Hhfac adsorbed on Ir(211), Hhfac: hexafluoroacetylacetone (enol); rev-vdW-DF2 (remark: this method missed its lab check on binding energies); free energy of adsorption with harmonic vibrational contributions at 200 °C and 10 Pa: -0.93 eV; free energy of adsorption with harmonic vibrational contributions at 300 °C and 10 Pa: -0.62 eV; free energy of adsorption with harmonic vibrational contributions at 400 °C and 10 Pa: -0.32 eV
O₂(ads) on CoSi(100) with Co/Si termination; RPBE//rev-vdW-DF2 (remark: the same calculation in rev-vdW-DF2 missed its lab check on binding energies; some starts fell apart, so it may be short-lived); free energy of adsorption with harmonic vibrational contributions at 200 °C and 10 Pa: -0.47 eV; free energy of adsorption with harmonic vibrational contributions at 300 °C and 10 Pa: -0.22 eV; free energy of adsorption with harmonic vibrational contributions at 400 °C and 10 Pa: 0.03 eV
Al(dmap)(CH3)2 adsorbed on Ni(111), dmap: 1-dimethylamino-2-propoxide; optB88-vdW//rev-vdW-DF2 (remark: the same calculation in rev-vdW-DF2 missed its lab check on binding energies); free energy of adsorption with harmonic vibrational contributions at 200 °C and 10 Pa: 0.00 eV; free energy of adsorption with harmonic vibrational contributions at 300 °C and 10 Pa: 0.28 eV; free energy of adsorption with harmonic vibrational contributions at 400 °C and 10 Pa: 0.56 eV
HCHO on Ru(101̄1); optB88-vdW//rev-vdW-DF2 (remark: the same calculation in rev-vdW-DF2 missed its lab check on binding energies); free energy of adsorption with harmonic vibrational contributions at 200 °C and 10 Pa: -0.57 eV; free energy of adsorption with harmonic vibrational contributions at 300 °C and 10 Pa: -0.30 eV; free energy of adsorption with harmonic vibrational contributions at 400 °C and 10 Pa: -0.04 eV
HCHO adsorbed on Si-terminated tetragonal WSi2(112); optB88-vdW//rev-vdW-DF2 (remark: the same calculation in rev-vdW-DF2 missed its lab check on binding energies); free energy of adsorption with harmonic vibrational contributions at 200 °C and 10 Pa: -0.56 eV; free energy of adsorption with harmonic vibrational contributions at 300 °C and 10 Pa: -0.30 eV; free energy of adsorption with harmonic vibrational contributions at 400 °C and 10 Pa: -0.04 eV
cyclo[CH2CH2CH2CH2CH2] adsorbed on Mo(321); r2SCAN+rVV10//rev-vdW-DF2 (remark: the same calculation in rev-vdW-DF2 missed its lab check on binding energies); free energy of adsorption with harmonic vibrational contributions at 200 °C and 10 Pa: 0.40 eV; free energy of adsorption with harmonic vibrational contributions at 300 °C and 10 Pa: 0.65 eV; free energy of adsorption with harmonic vibrational contributions at 400 °C and 10 Pa: 0.90 eV
H2 adsorbed on Al-terminated Al3Ta(110); rev-vdW-DF2 (remark: this method missed its lab check on binding energies); free energy of adsorption with harmonic vibrational contributions at 200 °C and 10 Pa: 0.64 eV; free energy of adsorption with harmonic vibrational contributions at 300 °C and 10 Pa: 0.77 eV; free energy of adsorption with harmonic vibrational contributions at 400 °C and 10 Pa: 0.90 eV
MeCpH adsorbed on Pt(111), MeCpH: 1-methylcyclopentadiene; optB88-vdW//rev-vdW-DF2 (remark: the same calculation in rev-vdW-DF2 missed its lab check on binding energies); free energy of adsorption with harmonic vibrational contributions at 200 °C and 10 Pa: -0.83 eV; free energy of adsorption with harmonic vibrational contributions at 300 °C and 10 Pa: -0.53 eV; free energy of adsorption with harmonic vibrational contributions at 400 °C and 10 Pa: -0.22 eV
adsorbed Si₂H₆ on the silicon-terminated (210) surface of HfSi (indexed with b < c < a); rev-vdW-DF2 (remark: this method missed its lab check on binding energies); free energy of adsorption with harmonic vibrational contributions at 200 °C and 10 Pa: -0.40 eV; free energy of adsorption with harmonic vibrational contributions at 300 °C and 10 Pa: -0.13 eV; free energy of adsorption with harmonic vibrational contributions at 400 °C and 10 Pa: 0.14 eV
SiH₃Cl adsorbate on TaSi₂(101̄2), Si-terminated; optB88-vdW//rev-vdW-DF2 (remark: the same calculation in rev-vdW-DF2 missed its lab check on binding energies); free energy of adsorption with harmonic vibrational contributions at 200 °C and 10 Pa: 0.42 eV; free energy of adsorption with harmonic vibrational contributions at 300 °C and 10 Pa: 0.67 eV; free energy of adsorption with harmonic vibrational contributions at 400 °C and 10 Pa: 0.92 eV
Al(acac)I2 adspecies on the (110) surface of Al/Ir-terminated IrAl, acac: acetylacetonate; r2SCAN+rVV10//rev-vdW-DF2 (remark: the same calculation in rev-vdW-DF2 missed its lab check on binding energies; some starts fell apart, so it may be short-lived); free energy of adsorption with harmonic vibrational contributions at 200 °C and 10 Pa: -1.25 eV; free energy of adsorption with harmonic vibrational contributions at 300 °C and 10 Pa: -0.90 eV; free energy of adsorption with harmonic vibrational contributions at 400 °C and 10 Pa: -0.57 eV
adsorbed HCl on silicon-terminated MoSi₂(101̄1) (hexagonal polymorph); rev-vdW-DF2 (remark: this method missed its lab check on binding energies; some starts fell apart, so it may be short-lived); free energy of adsorption with harmonic vibrational contributions at 200 °C and 10 Pa: 0.70 eV; free energy of adsorption with harmonic vibrational contributions at 300 °C and 10 Pa: 0.89 eV; free energy of adsorption with harmonic vibrational contributions at 400 °C and 10 Pa: 1.08 eV
SiI3CH3 adsorbed on Si-terminated TiSi(210) (axes b < c < a); optB88-vdW//rev-vdW-DF2 (remark: the same calculation in rev-vdW-DF2 missed its lab check on binding energies; an adsorbate has partly split; some starts fell apart, so it may be short-lived); free energy of adsorption with harmonic vibrational contributions at 200 °C and 10 Pa: -0.68 eV; free energy of adsorption with harmonic vibrational contributions at 300 °C and 10 Pa: -0.41 eV; free energy of adsorption with harmonic vibrational contributions at 400 °C and 10 Pa: -0.15 eV
CF₂CCHC(CF₂)OH on Al-terminated θ-CuAl₂(001); rev-vdW-DF2 (remark: this method missed its lab check on binding energies; some starts fell apart, so it may be short-lived); free energy of adsorption with harmonic vibrational contributions at 200 °C and 10 Pa: -1.73 eV; free energy of adsorption with harmonic vibrational contributions at 300 °C and 10 Pa: -1.40 eV; free energy of adsorption with harmonic vibrational contributions at 400 °C and 10 Pa: -1.07 eV
SiClF3 adsorbed on Si/Ti-terminated Ti5Si3(0001); r2SCAN+rVV10//rev-vdW-DF2 (remark: the same calculation in rev-vdW-DF2 missed its lab check on binding energies; run without spin, with rev-vdW-DF2's change with spin added; the program warned about an electronic state; some starts fell apart, so it may be short-lived); free energy of adsorption with harmonic vibrational contributions at 200 °C and 10 Pa: -0.69 eV; free energy of adsorption with harmonic vibrational contributions at 300 °C and 10 Pa: -0.43 eV; free energy of adsorption with harmonic vibrational contributions at 400 °C and 10 Pa: -0.17 eV
SiH3OC(CH3)(CHC(CH3)(O)) adsorbed on Si-terminated PtSi(011) (axes b < a < c); r2SCAN+rVV10//rev-vdW-DF2 (remark: the same calculation in rev-vdW-DF2 missed its lab check on binding energies; a lower, chelated state may have been missed); free energy of adsorption with harmonic vibrational contributions at 200 °C and 10 Pa: -1.47 eV; free energy of adsorption with harmonic vibrational contributions at 300 °C and 10 Pa: -1.17 eV; free energy of adsorption with harmonic vibrational contributions at 400 °C and 10 Pa: -0.87 eV
SiH₃CH₃ adsorbate on Mo₃Si(110), Si-terminated; RPBE//rev-vdW-DF2 (remark: the same calculation in rev-vdW-DF2 missed its lab check on binding energies); free energy of adsorption with harmonic vibrational contributions at 200 °C and 10 Pa: 0.48 eV; free energy of adsorption with harmonic vibrational contributions at 300 °C and 10 Pa: 0.74 eV; free energy of adsorption with harmonic vibrational contributions at 400 °C and 10 Pa: 0.99 eV
Si3H8 adsorbed on Si-terminated C49-TiSi2(021) (axes a < c < b); r2SCAN+rVV10//rev-vdW-DF2 (remark: the same calculation in rev-vdW-DF2 missed its lab check on binding energies; an adsorbate has partly split); free energy of adsorption with harmonic vibrational contributions at 200 °C and 10 Pa: 0.26 eV; free energy of adsorption with harmonic vibrational contributions at 300 °C and 10 Pa: 0.55 eV; free energy of adsorption with harmonic vibrational contributions at 400 °C and 10 Pa: 0.83 eV
Al(C₂H₅)₂F adsorbate on RuAl(100), Al-terminated; r2SCAN+rVV10//rev-vdW-DF2 (remark: the same calculation in rev-vdW-DF2 missed its lab check on binding energies); free energy of adsorption with harmonic vibrational contributions at 200 °C and 10 Pa: -0.89 eV; free energy of adsorption with harmonic vibrational contributions at 300 °C and 10 Pa: -0.59 eV; free energy of adsorption with harmonic vibrational contributions at 400 °C and 10 Pa: -0.29 eV
SiH₃Cl on Cu(111); rev-vdW-DF2 (remark: this method missed its lab check on binding energies); free energy of adsorption with harmonic vibrational contributions at 200 °C and 10 Pa: 0.75 eV; free energy of adsorption with harmonic vibrational contributions at 300 °C and 10 Pa: 1.00 eV; free energy of adsorption with harmonic vibrational contributions at 400 °C and 10 Pa: 1.23 eV
SiH₂F₂ adsorbate on NbSi₂(101̄2), Si-terminated; r2SCAN+rVV10//rev-vdW-DF2 (remark: the same calculation in rev-vdW-DF2 missed its lab check on binding energies; some starts fell apart, so it may be short-lived); free energy of adsorption with harmonic vibrational contributions at 200 °C and 10 Pa: 0.30 eV; free energy of adsorption with harmonic vibrational contributions at 300 °C and 10 Pa: 0.56 eV; free energy of adsorption with harmonic vibrational contributions at 400 °C and 10 Pa: 0.81 eV
CH3C(O)CHCCH2 adsorbed on Si-terminated NiSi2(111); RPBE//rev-vdW-DF2 (remark: the same calculation in rev-vdW-DF2 missed its lab check on binding energies); free energy of adsorption with harmonic vibrational contributions at 200 °C and 10 Pa: 0.06 eV; free energy of adsorption with harmonic vibrational contributions at 300 °C and 10 Pa: 0.38 eV; free energy of adsorption with harmonic vibrational contributions at 400 °C and 10 Pa: 0.71 eV
RhF₅ adsorbed on RhSi(011) (MnP type, b < a < c setting) with Si termination; optB88-vdW//rev-vdW-DF2 (remark: the same calculation in rev-vdW-DF2 missed its lab check on binding energies); free energy of adsorption with harmonic vibrational contributions at 200 °C and 10 Pa: -5.55 eV; free energy of adsorption with harmonic vibrational contributions at 300 °C and 10 Pa: -5.27 eV; free energy of adsorption with harmonic vibrational contributions at 400 °C and 10 Pa: -4.99 eV
CF₃CHO on Rh(111); optB88-vdW//rev-vdW-DF2 (remark: the same calculation in rev-vdW-DF2 missed its lab check on binding energies); free energy of adsorption with harmonic vibrational contributions at 200 °C and 10 Pa: 0.11 eV; free energy of adsorption with harmonic vibrational contributions at 300 °C and 10 Pa: 0.40 eV; free energy of adsorption with harmonic vibrational contributions at 400 °C and 10 Pa: 0.68 eV
Al(CH₃CH(CH₂)CH₃)2F on the Al termination of Al₃Ti(110); r2SCAN+rVV10//rev-vdW-DF2 (remark: the same calculation in rev-vdW-DF2 missed its lab check on binding energies; some starts fell apart, so it may be short-lived); free energy of adsorption with harmonic vibrational contributions at 200 °C and 10 Pa: -0.32 eV; free energy of adsorption with harmonic vibrational contributions at 300 °C and 10 Pa: -0.03 eV; free energy of adsorption with harmonic vibrational contributions at 400 °C and 10 Pa: 0.27 eV
NiI2 adsorbed on Ni-terminated δ-Ni2Si(100) (axes b < a < c); rev-vdW-DF2 (remark: this method missed its lab check on binding energies; some starts fell apart, so it may be short-lived); free energy of adsorption with harmonic vibrational contributions at 200 °C and 10 Pa: -3.34 eV; free energy of adsorption with harmonic vibrational contributions at 300 °C and 10 Pa: -3.07 eV; free energy of adsorption with harmonic vibrational contributions at 400 °C and 10 Pa: -2.79 eV
O₂(ads) on CoAl(110) with Al/Co termination; RPBE//rev-vdW-DF2 (remark: the same calculation in rev-vdW-DF2 missed its lab check on binding energies; some starts fell apart, so it may be short-lived); free energy of adsorption with harmonic vibrational contributions at 200 °C and 10 Pa: -0.22 eV; free energy of adsorption with harmonic vibrational contributions at 300 °C and 10 Pa: 0.03 eV; free energy of adsorption with harmonic vibrational contributions at 400 °C and 10 Pa: 0.27 eV
CH3NCCH2 adsorbed on Al/Ni-terminated NiAl(110); optB88-vdW//rev-vdW-DF2 (remark: the same calculation in rev-vdW-DF2 missed its lab check on binding energies); free energy of adsorption with harmonic vibrational contributions at 200 °C and 10 Pa: -0.44 eV; free energy of adsorption with harmonic vibrational contributions at 300 °C and 10 Pa: -0.14 eV; free energy of adsorption with harmonic vibrational contributions at 400 °C and 10 Pa: 0.15 eV
SiBr₃CH₃ on W(110); optB88-vdW//rev-vdW-DF2 (remark: the same calculation in rev-vdW-DF2 missed its lab check on binding energies); free energy of adsorption with harmonic vibrational contributions at 200 °C and 10 Pa: 0.32 eV; free energy of adsorption with harmonic vibrational contributions at 300 °C and 10 Pa: 0.57 eV; free energy of adsorption with harmonic vibrational contributions at 400 °C and 10 Pa: 0.82 eV
MoF₄ adsorbate on Mo₅Si₃(110), Si-terminated; RPBE//rev-vdW-DF2 (remark: the same calculation in rev-vdW-DF2 missed its lab check on binding energies); free energy of adsorption with harmonic vibrational contributions at 200 °C and 10 Pa: 0.29 eV; free energy of adsorption with harmonic vibrational contributions at 300 °C and 10 Pa: 0.60 eV; free energy of adsorption with harmonic vibrational contributions at 400 °C and 10 Pa: 0.90 eV
Al(CH3CH(CH2)CH3)I2 adsorbed on Al-terminated γ-TiAl(110); r2SCAN+rVV10//rev-vdW-DF2 (remark: the same calculation in rev-vdW-DF2 missed its lab check on binding energies; some starts fell apart, so it may be short-lived; the slab's lower magnetic state isn't used); free energy of adsorption with harmonic vibrational contributions at 200 °C and 10 Pa: -0.65 eV; free energy of adsorption with harmonic vibrational contributions at 300 °C and 10 Pa: -0.36 eV; free energy of adsorption with harmonic vibrational contributions at 400 °C and 10 Pa: -0.08 eV
SiH₃I adsorbate on CoSi₂(111), Si-terminated; rev-vdW-DF2 (remark: this method missed its lab check on binding energies); free energy of adsorption with harmonic vibrational contributions at 200 °C and 10 Pa: 0.76 eV; free energy of adsorption with harmonic vibrational contributions at 300 °C and 10 Pa: 0.98 eV; free energy of adsorption with harmonic vibrational contributions at 400 °C and 10 Pa: 1.21 eV